Calculated properties

* SrCaC2O6 (space group Pmc21), +2.25% biaxial strain in the (001) plane, other dimensions held: DFT-r2SCAN strain energy per atom 5.684 meV per atom, mean in-plane stress (negative in compression) 3.631 GPa
* IrAl3 (space group No. 166), -0.8% axial strain in the [1-100] direction: LAK theoretical energy band gap 0.00 eV
* Sc6InAlN8 (space group No. 47), +1.5% axial strain in the [100] direction: DFT-PBE volume per atom 11.5 Å^3/atom
* Cs2AgBiBr6 (space group No. 225), -2.25% axial strain in the [111] direction: HSE06@PBE theoretical energy band gap 2.00 eV; vs lab value: unstrained Cs2AgBiBr6 (double perovskite, Fm-3m): band gap = 1.9 eV
* Zr8Si7Ge (space group No. 12): DFT-PBEsol electronic DOS in a window of about ±0.4 eV centered on the Fermi energy 0.438 states/eV per atom
* GdNiSi (space group No. 14): PBE+U magnetization M 2.38 μB per atom
* WMoSe4, isolated sheet, strained +3% along both in-plane axes: MACE-MPA-0 (machine-learned potential) strain energy per atom 24.95 meV per atom, mean in-plane stress (σxx + σyy)/2 (negative in compression) 3.813 N/m
* Ba6GeSnO2 (space group P4/mmm): SevenNet-0 (machine-learned potential) (remark: without LO-TO splitting) highest-frequency Γ mode without LO–TO splitting 282 cm⁻¹